Simulation summary

* gas-phase ion-pair formation e⁻ + YH(OEt)2 → YH(OEt)⁺ + OEt⁻ + e⁻: CCSD(T)//ωB97X-D3(BJ) (remark: not checked against measurements) thermochemical threshold at 0 K 9.08 eV
* gas-phase dissociative electron attachment e⁻ + AlMe2(acac) → AlMe(acac) + CH3⁻, acac: acetylacetonato: CCSD(T)//ωB97X-D3(BJ) (remark: not checked against measurements) thermochemical threshold at 0 K 3.70 eV